DFT results

a-InGaZnO (In:Ga:Zn = 5:1:3), In atom (bonded to 5 O and 1 H; to 5 O without the defect; 1.93 Å from the defect) at an O vacancy with one H 3.7 Å away (charge +1; as H on metal; the missing O was bonded to 3 In and 1 Zn; the metals nearest to the vacant site are Zn at 1.6 Å, In at 2.1 Å, In at 2.6 Å, Zn at 3.0 Å and In at 3.0 Å) / DFT-r2SCAN (remark: such values missed their lab check, which had only other elements; a learned potential made the glass) / quadrupole coupling C_Q of ¹¹⁵In: 125 MHz / field-gradient asymmetry η: 0.37
OH-terminated α-cristobalite SiO₂(101) with 4.9 single Si-OH groups per nm², band of the Si-O stretch of O bonded to Hf and Si (mixed with the Hf-O stretch of O bonded to Hf and Si; one mode per cell) at the reacting site before the step O-HfCl3* + H2O → O-HfCl2(OH)* + HCl (earlier: HfCl4 binds at O-H and loses Cl as HCl), cell area 1.6 nm² / DFT-PBEsol (remark: not checked against measurements; rough, from few k-points) / infrared intensity (per cell, summed over both in-plane directions): 270 km/mol
amorphous gallium-zinc oxide (1:1 Ga:Zn), O atom (bonded to 1 Ga and 2 Zn at 1.79 to 1.95 Å), undefected host, quenched structure no. 3 / LAK on r2SCAN geometries (remark: such values missed their lab check; a learned potential made the glass) / quadrupole coupling C_Q of ¹⁷O: 3.82 MHz
amorphous In-Ga-Zn oxide (In:Ga:Zn = 1:3:2), O atom (bonded to 1 In, 1 Ga and 1 Zn at 1.92 to 2.05 Å), defect-free, quenched sample 8 / r2SCAN with semicore states (remark: such values missed their lab check; a learned potential made the glass) / quadrupole coupling C_Q of ¹⁷O: 3.57 MHz
rutile TiO2 with 1 Zn for Ti and 2 F for O in 16 formula units, lowest arrangement found, stress-free, space group C2/m, the ideal rutile cell's axes a ≤ b / DFT (LDA) (remark: the same calculation in PBEsol on the r2SCAN+rVV10 structure missed its lab check) / optical permittivity along a: 6.82 / optical permittivity along b: 6.82 / optical permittivity along c: 8.18
fluorinated β-Ga₂O₃ (010) surface with an F coverage of 11.6 nm⁻², ligand transfer F* + CH3COCl → Cl* + CH3COF, which hands Cl to a top Ga atom (originally bonded to 3 F and 2 O), 1.37 nm² surface cell / RPBE//r2SCAN+rVV10 (remark: not checked against measurements; the ligand ends on another atom; the surface is metastable, as it has a lower form) / reaction energy (from the separated reactants to the separated products): -0.33 eV
single Mn adatom at a close-packed step on vicinal Ni(100) / RPBE / distance to the nearest Ni atom (at the step's foot): 2.47 Å / Bader charge (at the step's foot): 0.54 e / magnitude of its Hirshfeld spin moment (at the step's foot): 4.17 μB
protolytic elimination of CH₄ from AlH(CH₃)₂ + H₂ to form AlH₂(CH₃) in the gas phase / ωB97X-D3(BJ) / activation entropy at 298 K and 1 bar (from separated reactants, singlet path): -121.4 J/(mol K) / zero-point contribution to the activation enthalpy (from separated reactants, singlet path): 14.8 kJ/mol
SiIN(CH3)2 adsorbed on Si/Ti-terminated Ti5Si3(0001) / rev-vdW-DF2 (remark: the program warned about an electronic state) / net Bader charge on the adsorbate: -0.87 e / work function change on adsorption (one adsorbate per 1.44 nm²): -0.21 eV / highest harmonic wavenumber of the adsorbate: 3037 cm-1
protolytic elimination of HBr from MoO₂Br₂ + PH₃ to form MoO₂(PH₂)Br in the gas phase / PBE0-D3(BJ)//ωB97X-D3(BJ) (remark: the same calculation in ωB97M-V missed its lab check on activation energies) / activation enthalpy at 298 K (from separated reactants, singlet path): 100.7 kJ/mol
bcc Fe (Im-3m), Re on Fe's site / DFT-PBEsol (remark: the same calculation in RPBE missed its lab check) / relaxation volume: 5.2 Å³ / slope of the formation energy with tensile biaxial strain in the (110) plane: -91 meV/% / slope of the formation energy with tensile strain under uniaxial stress along [100]: -22 meV/%
zinc-blende gallium(III) arsenide, H interstitial defect neighboring a Ga antisite on the As site (Hᵢ–Ga_As), minimum-energy configuration at every charge state / DFT-HSE06 / transition level above the valence band top at a hydrostatic volume change of -1.5% (0/-1): 0.450 eV / transition level above the valence band top at a hydrostatic volume change of +1.5% (0/-1): 0.455 eV / transition level above the valence band top at -2% biaxial strain in the (001) plane in the most favourable orientation (0/-1): 0.399 eV / transition level above the valence band top at +2% biaxial strain in the (001) plane in the most favourable orientation (0/-1): 0.331 eV / transition level above the valence band top at -1% strain under uniaxial stress along [110] in the most favourable orientation (0/-1): 0.420 eV / transition level above the valence band top at +1% strain under uniaxial stress along [110] in the most favourable orientation (0/-1): 0.439 eV
zinc-blende CdS (F-43m), Ca on Cd's site / DD-RSH-CAM (remark: a charge may not be stable; a further charge may be stable) / highest stable charge: 2 e / lowest stable charge: 0.00 e
In₂O₃ in the amorphous phase, O atom (bonded to 4 In; 2.36 Å from the defect) at an O vacancy (charge 0; the missing O was bonded to 4 In; nearest metals In at 1.7 Å, In at 2.0 Å, In at 2.3 Å, In at 2.7 Å and In at 3.4 Å) / DFT-r2SCAN (remark: not checked against measurements; a learned potential made the glass; with the core hole its sign may differ) / initial-state O 1s binding-energy shift (relative to its element's mean in the defect-free film): -0.06 eV / initial-state O 1s binding-energy shift (relative to the same atom without the defect): 0.02 eV
amorphous gallium-zinc oxide (2:1 Ga:Zn), Ga atom (bonded to 4 O; to 5 O without the defect; 2.85 Å from the defect) at an O vacancy holding one H (charge -1; as H on metal; the missing O was bonded to 3 Ga; nearest metals Ga at 1.2 Å, Ga at 1.8 Å, Ga at 2.8 Å, Ga at 2.9 Å and Zn at 3.5 Å) / LAK on r2SCAN geometries (remark: such values missed their lab check; a learned potential made the glass; metals trap two of the electrons) / quadrupole coupling C_Q of ⁷¹Ga: 18.6 MHz
aluminum (Fm-3m), kink in the [011]-oriented step on the (100) surface, stepped and kinked (11 -2 1) surface, not reconstructed, inter-kink distance = 8.5 Å, terrace width = 10.4 Å, at the Al site coordinated by 9 atoms within 3.41 Å / DFT-PBEsol / outward displacement from the bulk site (normal to the vicinal surface): 0.12 Å / mean change in its bond lengths from the bulk: 1.0 %